Computed values

[DFT-r2SCAN] bixbyite In2O3 (space group No. 206), C–Sn complex (C_O–Sn_In), lowest-energy configuration for each charge state (remark: the supercell may bias an open shell's anisotropy; not checked against measurements): lowest principal value of the force dipole tensor at defect charge q = 0 (positive when it dilates the crystal) = 2.4 eV, median of the three elastic dipole tensor eigenvalues for the defect with charge 0 (positive when the crystal tends to expand) = 2.9 eV, P_1 in the 0 charge state (elastic dipole principal values ordered P_1 ≥ P_2 ≥ P_3, positive for dilatation of the crystal) = 5.6 eV
[DFT-r2SCAN] wurtzite GaN, Li–Sn complex (Li_Ga–Sn_Ga), lowest-energy configuration for each charge state (remark: not checked against measurements): lowest principal value of the force dipole tensor at defect charge q = 0 (positive when it dilates the crystal) = 6.9 eV, median of the three elastic dipole tensor eigenvalues for the defect with charge 0 (positive when the crystal tends to expand) = 8.6 eV, P_1 in the 0 charge state (elastic dipole principal values ordered P_1 ≥ P_2 ≥ P_3, positive for dilatation of the crystal) = 11.2 eV
[DFT-r2SCAN] monoclinic Ga2O3, Be–Fe complex (Be_Ga–Fe_Ga), lowest-energy configuration for each charge state (remark: the supercell may bias an open shell's anisotropy; not checked against measurements): lowest principal value of the force dipole tensor at defect charge q = 0 (positive when it dilates the crystal) = -12.7 eV, median of the three elastic dipole tensor eigenvalues for the defect with charge 0 (positive when the crystal tends to expand) = -7.2 eV, P_1 in the 0 charge state (elastic dipole principal values ordered P_1 ≥ P_2 ≥ P_3, positive for dilatation of the crystal) = -1.7 eV
[DFT-r2SCAN] α-quartz SiO2 (space group No. 154), C–Sn complex (C_Si–Sn_Si), lowest-energy configuration for each charge state (remark: the supercell may bias an open shell's anisotropy; not checked against measurements): minimum principal component of the elastic dipole tensor, charge state +1, Fermi level at the valence band maximum (positive for expansion) = -6.4 eV, second-largest principal value of the elastic dipole tensor P_ij at q = +1 with the Fermi level at the valence band edge (positive sign for expansion) = 0.7 eV, P_max(q = +1, E_F = E_VBM), largest eigenvalue of the elastic dipole tensor (positive = expansion) = 6.3 eV
[DFT-PBEsol] zircon-type HfSiO4, N–vacancy complex (N_O–V_O), in the energetically most favorable arrangement on its migration route (remark: a rival form or path lies close; not checked against measurements): minimum principal component of the elastic dipole tensor, charge state -1, Fermi level at the valence band maximum (positive for expansion) = -3.7 eV, second-largest principal value of the elastic dipole tensor P_ij at q = -1 with the Fermi level at the valence band edge (positive sign for expansion) = -0.3 eV, P_max(q = -1, E_F = E_VBM), largest eigenvalue of the elastic dipole tensor (positive = expansion) = -0.2 eV
[DFT-HSE06] zincblende GaP, Au substituting for Ga, lowest-energy configuration for each charge state (remark: the spin is unsure; not checked against measurements): lowest principal value of the force dipole tensor at defect charge q = 0 (positive when it dilates the crystal) = -1.3 eV, median of the three elastic dipole tensor eigenvalues for the defect with charge 0 (positive when the crystal tends to expand) = -0.6 eV, P_1 in the 0 charge state (elastic dipole principal values ordered P_1 ≥ P_2 ≥ P_3, positive for dilatation of the crystal) = 6.3 eV
[DD-r²SCAN] monoclinic ZrO2, F–Ti complex (F_O–Ti_Zr), lowest-energy configuration for each charge state (remark: the supercell may bias an open shell's anisotropy; not checked against measurements): lowest principal value of the force dipole tensor at defect charge q = 0 (positive when it dilates the crystal) = -7.2 eV, median of the three elastic dipole tensor eigenvalues for the defect with charge 0 (positive when the crystal tends to expand) = -4.7 eV, P_1 in the 0 charge state (elastic dipole principal values ordered P_1 ≥ P_2 ≥ P_3, positive for dilatation of the crystal) = -1.7 eV
[DFT-r2SCAN] theta-Al2O3, Hf in an interstitial position, in the energetically most favorable arrangement on its migration route (remark: depends on the cell's size; a rival form or path lies close; not checked against measurements): minimum principal component of the elastic dipole tensor, charge state +2, Fermi level at the valence band maximum (positive for expansion) = 25.4 eV, second-largest principal value of the elastic dipole tensor P_ij at q = +2 with the Fermi level at the valence band edge (positive sign for expansion) = 34.7 eV, P_max(q = +2, E_F = E_VBM), largest eigenvalue of the elastic dipole tensor (positive = expansion) = 47.2 eV
[DFT-r2SCAN] monoclinic HfO2 (space group No. 14), Lu–Cu complex (Lu_Hf–Cu_i), lowest-energy configuration for each charge state (remark: not checked against measurements): minimum principal component of the elastic dipole tensor, charge state +2, Fermi level at the valence band maximum (positive for expansion) = 9.0 eV, second-largest principal value of the elastic dipole tensor P_ij at q = +2 with the Fermi level at the valence band edge (positive sign for expansion) = 14.2 eV, P_max(q = +2, E_F = E_VBM), largest eigenvalue of the elastic dipole tensor (positive = expansion) = 20.5 eV
[DFT-r2SCAN] diamond cubic Si (space group No. 227), Al–Se complex (Al_Si–Se_Si), lowest-energy configuration for each charge state: lowest principal value of the force dipole tensor at defect charge q = 0 (positive when it dilates the crystal) = 1.9 eV, median of the three elastic dipole tensor eigenvalues for the defect with charge 0 (positive when the crystal tends to expand) = 7.0 eV, P_1 in the 0 charge state (elastic dipole principal values ordered P_1 ≥ P_2 ≥ P_3, positive for dilatation of the crystal) = 7.0 eV
[DFT-r2SCAN] cubic Y2O3 (space group Ia-3), interstitial Hf, in the lowest form on its migration path (remark: not checked against measurements): minimum principal component of the elastic dipole tensor, charge state +2, Fermi level at the valence band maximum (positive for expansion) = 10.5 eV, second-largest principal value of the elastic dipole tensor P_ij at q = +2 with the Fermi level at the valence band edge (positive sign for expansion) = 10.5 eV, P_max(q = +2, E_F = E_VBM), largest eigenvalue of the elastic dipole tensor (positive = expansion) = 17.1 eV
[DFT-r2SCAN] ordered Hf0.5Zr0.5O2 (space group No. 7), Y–vacancy complex (Y_Hf–V_O), chemically ordered alloy, most stable configuration at every charge state (remark: the supercell may bias an open shell's anisotropy; not checked against measurements): lowest principal value of the force dipole tensor at defect charge q = 0 (positive when it dilates the crystal) = 5.0 eV, median of the three elastic dipole tensor eigenvalues for the defect with charge 0 (positive when the crystal tends to expand) = 5.7 eV, P_1 in the 0 charge state (elastic dipole principal values ordered P_1 ≥ P_2 ≥ P_3, positive for dilatation of the crystal) = 8.3 eV
[DFT-r2SCAN] rutile SnO2, Pd in an interstitial position, in the energetically most favorable arrangement on its migration route (remark: not checked against measurements): minimum principal component of the elastic dipole tensor, charge state +2, Fermi level at the valence band maximum (positive for expansion) = 8.2 eV, second-largest principal value of the elastic dipole tensor P_ij at q = +2 with the Fermi level at the valence band edge (positive sign for expansion) = 16.5 eV, P_max(q = +2, E_F = E_VBM), largest eigenvalue of the elastic dipole tensor (positive = expansion) = 22.5 eV
[DFT-HSE06] rhombohedral LaAlO3 (space group No. 167), N–vacancy complex (N_O–V_La), lowest-energy configuration for each charge state (remark: rough, as the host's stress is far from linear; the supercell may bias an open shell's anisotropy; not checked against measurements): minimum principal component of the elastic dipole tensor, charge state -3, Fermi level at the valence band maximum (positive for expansion) = -1.2 eV, second-largest principal value of the elastic dipole tensor P_ij at q = -3 with the Fermi level at the valence band edge (positive sign for expansion) = 4.4 eV, P_max(q = -3, E_F = E_VBM), largest eigenvalue of the elastic dipole tensor (positive = expansion) = 8.2 eV
[DFT-r2SCAN] zincblende GaAs, C–Sn complex (C_As–Sn_Ga), lowest-energy configuration for each charge state: lowest principal value of the force dipole tensor at defect charge q = 0 (positive when it dilates the crystal) = -7.6 eV, median of the three elastic dipole tensor eigenvalues for the defect with charge 0 (positive when the crystal tends to expand) = -7.6 eV, P_1 in the 0 charge state (elastic dipole principal values ordered P_1 ≥ P_2 ≥ P_3, positive for dilatation of the crystal) = -6.7 eV
[DFT-HSE06] 4H-SiC, B–Cl complex (B_C–Cl_C), lowest-energy configuration for each charge state (remark: not checked against measurements): lowest principal value of the force dipole tensor at defect charge q = 0 (positive when it dilates the crystal) = 20.8 eV, median of the three elastic dipole tensor eigenvalues for the defect with charge 0 (positive when the crystal tends to expand) = 23.3 eV, P_1 in the 0 charge state (elastic dipole principal values ordered P_1 ≥ P_2 ≥ P_3, positive for dilatation of the crystal) = 27.8 eV